{"compound": "diamond cubic Si", "space_group": "#227", "system": "nearest-neighbor Pt_Si–C_Si pair, charge -1, spin 1/2, about Cs symmetry, nucleus: Pt with 1 C at 2.19 Å and 3 Si at 2.34 to 2.40 Å, part of the defect and with the most spin", "method": "HSE06", "remark": "transition-metal guests' couplings missed their lab check; much of the isotropic part may be the PAW potential's error; the orbital term is left out, and may be large", "smallest-magnitude principal value of the ¹⁹⁵Pt hyperfine tensor [MHz]": 205, "¹⁹⁵Pt principal hyperfine coupling constant (second largest in magnitude) [MHz]": -492, "¹⁹⁵Pt hyperfine A-tensor eigenvalue of greatest magnitude [MHz]": -578, "core-polarization part of the isotropic ¹⁹⁵Pt hyperfine coupling [MHz]": -212}
{"compound": "dried amorphous SiO₂ with strained, exposed Si sites, 1.4 free OH/nm² and adsorbed SiCl₄", "system": "molecularly adsorbed at 0.69 per nm²", "method": "RPBE-D3//r²SCAN+rVV10", "remark": "the same calculation in r2SCAN+rVV10 missed its lab check; one small patch, and a learned potential made the glass; the surface is metastable, as it has a lower form; at best metastable, as a reacted form is lower in r2SCAN+rVV10", "electronic adsorption energy ΔE_ads, exothermic negative [eV]": -0.50}
{"compound": "amorphous InGaZnO4", "system": "O atom (bonded to 2 Ga and 2 Zn; 3.48 Å from the defect) at an O vacancy holding one H (charge +1; as H on metal; the missing O was bonded to 2 In, 1 Ga and 1 Zn; nearest metals Ga at 2.0 Å, In at 2.3 Å, Zn at 2.3 Å, In at 2.4 Å and Zn at 3.3 Å)", "method": "LAK on r²SCAN geometries", "remark": "such values missed their lab check; a learned potential made the glass", "oxygen-17 quadrupolar coupling C_Q [MHz]": 4.15}
{"compound": "initially clean RuAl(110) after adsorption of 12.0 I atoms per nm²", "system": "reaction 1/2 I2(g) → I(surface), cell area 1.00 nm²", "method": "RPBE//r²SCAN+rVV10", "remark": "r2SCAN+rVV10 missed its lab check; a rebuilt layer, which a real surface needn't reach; r2SCAN+rVV10's magnetism here may be an artefact", "mean reaction energy between zero coverage and this coverage [eV]": -0.66, "mean energy of reaction for raising the coverage from 8.0 per nm² to this value [eV]": 0.02}
{"compound": "COOH* dissociation to CO* + OH* on TaSi₂(101̄2)-Si", "method": "harmonic transition-state theory on r²SCAN+rVV10//rev-vdW-DF2", "remark": "the same calculation in rev-vdW-DF2 missed its lab check on barriers; the surface itself rearranges", "decadic logarithm of the forward rate coefficient in s⁻¹ at 200 °C": 3.1, "decadic logarithm of the forward rate coefficient in s⁻¹ at 300 °C": 4.8, "decadic logarithm of the forward rate coefficient in s⁻¹ at 400 °C": 6.0, "log10 of the site-normalized backward rate constant in s⁻¹ at unit coverages, 300 °C": -5.0}
{"compound": "the reaction Rh(C2H4)2(Cp)* → Rh(C2H4)2* + (Cp)* on Rh(111) precovered with 12.7 H per nm²", "system": "1.57 nm² cell", "method": "optB88-vdW//rev-vdW-DF2", "remark": "the same calculation in rev-vdW-DF2 missed its lab check on clean surfaces' barriers; the clean surface's value is doubtful; DFT didn't follow the whole path; the saddle is mainly another motion than the bond's breaking", "ΔETS relative to the clean surface (gas-phase reference for both) [eV]": 0.27}
{"compound": "aqueous conversion of [In(NCS)(H2O)5]²⁺ (octahedral, singlet, ligand bound by 1 N) to [In(NCS)(H2O)6]²⁺ (pentagonal bipyramidal, singlet, ligand bound by 1 N)", "system": "balanced by liquid water; ligand, in any protonation state: thiocyanate", "method": "ωB97M-V/SMD//B3LYP-D4 with no outer waters", "remark": "not checked against measurements", "standard Gibbs energy change at 25 °C [kJ mol⁻¹]": 19.1}
{"compound": "clean W(110)", "system": "reaction Mo(C6H6)2 → Mo(C6H6)* + C6H6* at a full inhibitor layer of acetic acid (bound by AcOH → C2H3O2* + ½ H2; 7.4 per nm²), surface cell area 1.48 nm², p = 10 Pa", "method": "transition-state theory on optB88-vdW//r²SCAN+rVV10", "remark": "not checked against measurements; a structure isn't fully relaxed; a surface atom is drawn up, over an unknown barrier; from a constrained structure, not a true saddle; includes a rearrangement of the surface; its electronic state is in doubt; the final products' energy is unknown; the inhibitors move aside, over an unknown barrier; with estimated vibrations", "log10(r_net / s⁻¹) per site at 150 °C, competing reactions neglected": -102.4, "log10(r_net / s⁻¹) per site at 250 °C, competing reactions neglected": -83.1, "log10(r_net / s⁻¹) per site at 350 °C, competing reactions neglected": -70.0}
{"compound": "*CHCHCHCHCH → *CHCHCHCHC + *H over Ir(111)", "method": "rev-vdW-DF2", "remark": "not checked against measurements", "ΔE_rxn (species adsorbed separately) [eV]": -0.27}
{"compound": "KRh₂P₂", "space_group": "#139", "system": "at the r2SCAN equilibrium geometry", "method": "LAK", "ballistic conductance per unit area across the (001) plane [×10¹⁵ S/m²]": 0.0685, "ballistic conductance per unit area across the (100) plane [×10¹⁵ S/m²]": 0.390, "ballistic conductance per unit area across the (110) plane [×10¹⁵ S/m²]": 0.384, "ballistic conductance per unit area across the (101) plane [×10¹⁵ S/m²]": 0.374, "ballistic conductance per unit area across the (111) plane [×10¹⁵ S/m²]": 0.376}
{"compound": "vacuum-separated HfO₂ (001) slab containing 3 cation planes and constructed from the non-centrosymmetric orthorhombic structure (space group Pca2_1)", "system": "bulk P ∥ c, clean slab", "method": "one-shot HSE06 on r²SCAN+rVV10 orbitals and geometries", "remark": "not checked against measurements", "energy of the uncleaved crystal above the bulk monoclinic phase (space group P21/c) [meV per cation]": 71.9}
{"compound": "gaseous CaI⁺", "system": "singlet, cation of: calcium monoiodide", "method": "ωB97X-D3(BJ)", "Hirshfeld charge q(Ca) [e]": 1.19, "Hirshfeld charge q(I) [e]": -0.19}
{"compound": "intermediate in the gas-phase oxidative addition of Si₂H₆ to Pt(CH₃)₂ to give Pt(SiH₃)₂(CH₃)₂", "system": "singlet state, old and new bonds both present", "method": "r²SCAN-D4//ωB97X-D3(BJ)", "remark": "not checked against measurements", "H − H(separated reactants) at 298 K [kJ mol⁻¹]": -152.3}
{"compound": "polar orthorhombic (Pca21) HfO2 with Y on 6.25% of the cation sites, Si on 3.12% of the cation sites and compensating vacancies on 1.56% of the O sites", "system": "stress-free, one quasi-random Hf29Y2SiO63 cell, lowest unconstrained path found for polarization reversal in 32 formula units", "method": "r²SCAN+rVV10", "remark": "not checked against measurements; the saddle is unconfirmed", "barrier height for polarization switching [meV per formula unit]": 32.8}
{"compound": "*CH₃CH₂CH₂CH₂ → *CH₃CH₂CH₂CH + *H over Mo(110)", "method": "harmonic transition-state theory on optB88-vdW//rev-vdW-DF2", "remark": "the same calculation in rev-vdW-DF2 missed its lab check on barriers", "decadic logarithm of the forward rate coefficient in s⁻¹ at 200 °C": 7.9, "decadic logarithm of the forward rate coefficient in s⁻¹ at 300 °C": 8.8, "decadic logarithm of the forward rate coefficient in s⁻¹ at 400 °C": 9.5, "log10 of the site-normalized backward rate constant in s⁻¹ at unit coverages, 300 °C": 4.6}
{"compound": "wurtzite Ga0.75Sc0.25N with In on 12.5% of the cation sites", "system": "stress-free, one quasi-random Ga30Sc12In6N48 cell", "method": "r²SCAN+rVV10", "remark": "not checked against measurements", "a [Å]": 3.310, "unit-cell parameter c [Å]": 5.261}